Calculated properties

Task: estimate the r2SCAN with a full core hole result for an O atom (neighbours Zn at 1.93 Å (which has 5 O), Zn at 1.95 Å (5 O), Ga at 1.98 Å (5 O), Zn at 2.36 Å (5 O)) in a-InGaZnO$_{4}$ (low density, 5.53 g/cc) (defect-free quenched configuration #5, spectral broadening 1 eV, measured ZnO peak used as the energy calibration standard) (remark: such values missed their lab check; a learned potential made the glass).
Answer: O K-edge absorption onset at a cross section of 0.25 Mb 531.84 eV, spectral centroid E$_{c}$ of the oxygen K-edge absorption in the range 528 to 548 eV 538.82 eV, oxygen K-edge absorption peak energy (1st of 3 peaks) 533.9 eV, energy of the 2nd of 3 peaks in the O K-edge XANES 539.1 eV and O K-edge absorption peak energy (3rd of 3 peaks) 542.2 eV

Task: estimate the DD-r2SCAN result for a vacancy of C next to interstitial H in C (Fd-3m) (net spin 2 μB at charge -1 and 1 μB at charge -2) (remark: such values missed their lab check).
Answer: PL band width W(0 K) for electron capture by the -1 state 0.26 eV and 0 K emission peak width (FWHM) for capture of a VBM hole by the -2 charge state 0.26 eV

Q: What does harmonic transition-state theory on RPBE//rev-vdW-DF2 give for Mo(C$_{6}$H$_{6}$)(CO)$_{3}$* → Mo(cyclo[CCHCHCHCHCH])(CO)$_{3}$* + H* on Mo(110) with 9.1 CO per nm² adsorbed beforehand (surface cell area 1.75 nm²) (remark: the barrier may be too high, as the path starts above the reactants' lowest state; may be too fast, as any rise to the separated fragments isn't counted)?
A: The log10 k$_{fwd}$ (s⁻¹) at 200 °C is -17.6, the log10 k$_{fwd}$ (s⁻¹) at 300 °C is -12.0 and the log10 k$_{fwd}$ (s⁻¹) at 400 °C is -8.1.

Q: What does r²SCAN give for an In atom (with a share of the trapped electrons; neighbours O at 2.11, 2.16, 2.19 and 2.44 Å; nearest metal Ga at 2.57 Å; 1.87 Å from the defect) at an O vacancy with one H 2.4 Å away (charge -1; as H on metal; the missing O was bonded to 1 In and 2 Ga; the metals nearest to the vacant site are Ga at 1.3 Å, In at 1.9 Å, Ga at 2.2 Å, Ga at 3.6 Å and In at 3.6 Å) in amorphous In-Ga oxide (In:Ga = 1:1) (remark: not checked against measurements; a learned potential made the glass; metals trap two of the electrons, and in HSE06 such forms are almost never as stable as charge +1; without the cell's charged background, about 0.2 eV higher per unit of positive charge; with the core hole its sign may differ)?
A: The initial-state In 1s core-level binding energy shift relative to the In average in the defect-free film is -0.10 eV and the defect-induced initial-state shift in the In 1s binding energy of the same atom is 0.32 eV.

Task: estimate the RPBE//r2SCAN+rVV10 result for the reaction SiH2Cl2(g) → SiHCl2* + H* (dissociative adsorption) at the two atoms of one dimer (bare Si and bare Si) on clean Si(001)-2x1, one subsurface As just under the site (2.36 nm² surface cell) (remark: r2SCAN+rVV10 missed its lab check on barriers).
Answer: E$_{a}$ from the adsorbed state 0.19 eV

Task: estimate the HSE06 result for interstitial O near the interfaces of the Hf$_{0.5}$Zr$_{0.5}$O$_{2}$/SiO$_{2}$/Si(001) structure (2.6 Å into the amorphous SiO2 from interface 4, the lower (001) face of Si against SiO2, bonded to 1 O + 1 Si at charge 0, Fermi level at the VBM of Si, against O2 molecules) (remark: one site in one model; not converged with the cell's size; not checked against measurements).
Answer: formation energy, charge state 0 0.73 eV

Task: estimate the ωB97M-V/C-PCM//B3LYP-D4 result for the aqueous cleavage of the Si-O bond of Si(OH)3-OAs(OH)2 (a cluster model of arsenic-doped oxide) by HF2⁻ with NH4⁺ (3 additional explicit water molecules, 1 M preassociated etchant, associative pathway) (remark: this method missed its lab check).
Answer: G(reactant complex) − G(separated reactants) at 25 °C 22.0 kJ/mol, G(TS1) − G(separated reactants) for Si–F formation at 25 °C 45.1 kJ/mol, ΔG of the first intermediate (adduct) vs. separated reactants at 25 °C 21.0 kJ/mol, ΔG of TS2 vs. separated reactants (H transfer, 25 °C) 35.9 kJ/mol, Gibbs free energy of the second intermediate (adduct) relative to the separated reactants at 25 °C 34.5 kJ/mol and ΔG$_{PC}$ relative to isolated reactants (T = 25 °C) 0.2 kJ/mol

Task: estimate the LDA result for polar orthorhombic (Pca21) HfO$_{2}$ with Er on 6.25% of the cation sites and compensating vacancies on 1.56% of the O sites (coherent with the (001) plane of the polar phase at +2% biaxial strain, in its own most stable orientation, one SQS supercell (Hf$_{30}$Er$_{2}$O$_{63}$)) (remark: not checked against measurements).
Answer: shortest cell edge in the pseudocubic setting 4.928 Å, intermediate edge length of the pseudocubic cell 5.091 Å and largest of the three pseudocubic cell lengths 5.297 Å

Q: What does r²SCAN give for a Zn atom (neighbours O at 1.93, 1.98 and 2.02 Å; H at 1.69 Å; nearest metal Zn at 2.86 Å; 1.69 Å from the defect) at an O vacancy holding one H (charge 0; as H on metal; the missing O was bonded to 1 Ga and 2 Zn; nearest metals Zn at 1.2 Å, Ga at 1.7 Å, Zn at 2.5 Å, Zn at 3.3 Å and Ga at 3.4 Å) in Ga-Zn-O in the amorphous phase (Ga:Zn at. ratio 1:2) (remark: not checked against measurements; a learned potential made the glass; it may ionize in a larger cell; the isotropic part lacks core polarization; this form is never the stable one in HSE06)?
A: The A$_{iso}$(⁶⁷Zn) is 77.9 MHz, the principal ⁶⁷Zn hyperfine coupling constant of smallest magnitude is 70.3 MHz, the ⁶⁷Zn HFC tensor principal value of intermediate magnitude is 72.6 MHz and the principal ⁶⁷Zn hyperfine coupling constant of largest magnitude is 90.7 MHz.

Q: What does transition-state theory on r2SCAN+rVV10 give for the reaction Si4H10(g) → Si2H5* + Si2H5* (dissociative adsorption; Si2H5 goes to the Ge rest atom and Si2H5 to the Ge adatom) at an adatom and the nearest rest atom (bare Ge and bare Ge) on 2×2 adatom structure of clean Ge(111) (1.66 nm² surface cell) (remark: this method missed its lab check on barriers)?
A: The log10[k(300 °C)/s⁻¹], starting from the adsorbed state is 6.6, the log10[k(400 °C)/s⁻¹], starting from the adsorbed state is 7.4 and the log10[k(500 °C)/s⁻¹], starting from the adsorbed state is 8.0.

Task: estimate the r2SCAN with a full core hole result for an O atom (neighbours Ga at 1.86 Å (which has 4 O), Ga at 1.90 Å (5 O), Ga at 1.99 Å (5 O)) in Ga-Zn-O in the amorphous phase (Ga:Zn at. ratio 5:1) (defect-free quenched configuration #5, spectral broadening 1 eV, measured ZnO peak used as the energy calibration standard) (remark: such values missed their lab check; a learned potential made the glass).
Answer: O K-edge XAS peak position (5th of 5 peaks) 546.0 eV

Task: estimate the r²SCAN result for an Ti atom inserted into amorphous Ta$_{50}$Si$_{20}$N$_{30}$ (initial guess: largest voids, structure relaxed, mean across sites) (remark: this method missed its lab check; a learned potential made the glass; an estimate, as the glass settled further at some sites; other atoms move most in some hops; single hops understate the barrier to diffusion).
Answer: E$_{sol}$ at the saddle point of the easiest hop, referenced to bulk Ti 1.00 eV